Simulation summary

- diffusion of B along the (10-11)[1-210] symmetric tilt GB in hcp Ru: RPBE (remark: the same calculation in r2SCAN missed its lab check) Q = E<sub>f</sub> + E<sub>m</sub> along [1-210] (E<sub>f</sub> = 0 if no defect must form) 1.07 eV, Q = E<sub>f</sub> + E<sub>m</sub> along [10-1-2] (E<sub>f</sub> = 0 if no defect must form) 1.98 eV, activation energy in the easiest direction minus the bulk value -0.59 eV, minimum Q<sub>gb</sub> plus segregation energy, relative to lattice diffusion -1.06 eV
- intergranular diffusion of Ni along the Σ5 (310)[001] symmetrical tilt boundary in fcc Rh: DFT (r2SCAN) (remark: this method missed its lab check) Q = E<sub>f</sub> + E<sub>m</sub> along [001] (E<sub>f</sub> = 0 if no defect must form) 1.43 eV